Calculated properties

We ran DFT (r2SCAN) on AcAg2 (P6/mmm) and found that its mean Bader charge (Ac) is 1.64 e and its mean Bader charge (Ag) is -0.82 e. When orthorhombic Ti5FeIr6 (Immm, #71) is calculated with DFT (r2SCAN), the mean Bader charge (Ti) is 1.57 e, the mean Bader charge (Fe) is 0.41 e and the mean Bader charge (Ir) is -1.38 e. We ran DFT (r2SCAN) on monoclinic Ce6Os2Pb (C2/m, #12) and found that its mean Bader charge (Ce) is 0.82 e, its mean Bader charge (Os) is -1.65 e and its mean Bader charge (Pb) is -1.63 e. We ran r²SCAN+rVV10 on tetragonal HgMnAl4Se8 (P-4, #81) and found that its mean Bader charge (Hg) is 0.43 e, its mean Bader charge (Mn) is 1.14 e, its mean Bader charge (Al) is 2.22 e and its mean Bader charge (Se) is -1.31 e. We ran r²SCAN+rVV10 on Na3Sr2PaSe6 (C2/m) and found that its mean Bader charge (Na) is 0.86 e, its mean Bader charge (Sr) is 1.49 e, its mean Bader charge (Pa) is 2.20 e and its mean Bader charge (Se) is -1.29 e. We ran DFT (r2SCAN) on KBe2AlF8 (R-3m) and found that its mean Bader charge (K) is 0.94 e, its mean Bader charge (Be) is 1.79 e, its mean Bader charge (Al) is 2.66 e and its mean Bader charge (F) is -0.90 e. We ran DFT (r2SCAN) on cubic MoFeSi (F-43m, #216) and found that its mean Bader charge (Mo) is 0.76 e, its mean Bader charge (Fe) is -0.65 e and its mean Bader charge (Si) is -0.11 e. When monoclinic La3Pd2Zn4 (C2/m, #12) is calculated with DFT (r2SCAN), the mean Bader charge (La) is 1.44 e, the mean Bader charge (Pd) is -1.22 e and the mean Bader charge (Zn) is -0.47 e. We ran r²SCAN+U on rhombohedral MnTi3V2(PO4)6 (R3, #146) and found that its mean Bader charge (Mn) is 1.63 e, its mean Bader charge (Ti) is 2.47 e, its mean Bader charge (V) is 1.66 e, its mean Bader charge (P) is 3.90 e and its mean Bader charge (O) is -1.49 e. We ran DFT (r2SCAN) on tetragonal Mn3Ge and found that its mean Bader charge (Mn) is 0.23 e and its mean Bader charge (Ge) is -0.70 e. When rhombohedral Ba2PtCu6Ga (R-3m, #166) is calculated with DFT (r2SCAN), the mean Bader charge (Ba) is 1.28 e, the mean Bader charge (Pt) is -1.08 e, the mean Bader charge (Cu) is -0.22 e and the mean Bader charge (Ga) is -0.18 e. We ran r²SCAN+U on triclinic silver neptunyl(V) selenite (P-1, #2) and found that its mean Bader charge (Ag) is 0.70 e, its mean Bader charge (Np) is 2.75 e, its mean Bader charge (Se) is 2.06 e and its mean Bader charge (O) is -1.10 e. When orthorhombic MgCuAg14 (Amm2, #38) is calculated with DFT (r2SCAN), the mean Bader charge (Mg) is 1.56 e, the mean Bader charge (Cu) is -0.11 e and the mean Bader charge (Ag) is -0.10 e. We ran r²SCAN+rVV10 on C16H10N4O4PbS2 (P2/c) and found that its mean Bader charge (Pb) is 1.38 e, its mean Bader charge (C) is 0.38 e, its mean Bader charge (O) is -1.25 e, its mean Bader charge (N) is -1.33 e, its mean Bader charge (H) is 0.25 e and its mean Bader charge (S) is 0.17 e. When triclinic (H3O)(HF)3F (P-1, #2) is calculated with r²SCAN+rVV10, the mean Bader charge (O) is -1.26 e, the mean Bader charge (H) is 0.73 e and the mean Bader charge (F) is -0.77 e. When Ca2RuO4 (I4/mmm) is calculated with DFT (r2SCAN), the mean Bader charge (Ca) is 1.60 e, the mean Bader charge (Ru) is 1.86 e and the mean Bader charge (O) is -1.26 e. When Gd2RuOsP2O2 (P-4m2) is calculated with DFT (r2SCAN), the mean Bader charge (Gd) is 2.05 e, the mean Bader charge (Ru) is -0.13 e, the mean Bader charge (Os) is -0.30 e, the mean Bader charge (P) is -0.47 e and the mean Bader charge (O) is -1.36 e. We ran DFT (r2SCAN) on monoclinic Y4Ni3Pt (Pm, #6) and found that its mean Bader charge (Y) is 1.56 e, its mean Bader charge (Ni) is -1.41 e and its mean Bader charge (Pt) is -2.03 e. When La4GaCBi (Cmcm) is calculated with DFT (r2SCAN), the mean Bader charge (La) is 1.40 e, the mean Bader charge (Ga) is -1.92 e, the mean Bader charge (C) is -1.95 e and the mean Bader charge (Bi) is -1.75 e. We ran DFT (r2SCAN) on cubic Ni7Rh (Fm-3m, #225) and found that its mean Bader charge (Ni) is 0.05 e and its mean Bader charge (Rh) is -0.37 e. When cubic CaPt4Bi12 (Im-3, #204) is calculated with r²SCAN+rVV10, the mean Bader charge (Ca) is 1.40 e, the mean Bader charge (Pt) is -0.89 e and the mean Bader charge (Bi) is 0.18 e. We ran r²SCAN+rVV10 on monoclinic TlCuPaTe4 (P21/m, #11) and found that its mean Bader charge (Tl) is 0.53 e, its mean Bader charge (Cu) is 0.13 e, its mean Bader charge (Pa) is 1.84 e and its mean Bader charge (Te) is -0.62 e. We ran DFT (r2SCAN) on tetragonal MgTa2Pt9 (P4/mmm, #123) and found that its mean Bader charge (Mg) is 1.65 e, its mean Bader charge (Ta) is 1.87 e and its mean Bader charge (Pt) is -0.60 e. When monoclinic NaFeV2O7 (C2, #5) is calculated with r²SCAN+U, the mean Bader charge (Na) is 0.90 e, the mean Bader charge (Fe) is 2.03 e, the mean Bader charge (V) is 2.31 e and the mean Bader charge (O) is -1.08 e.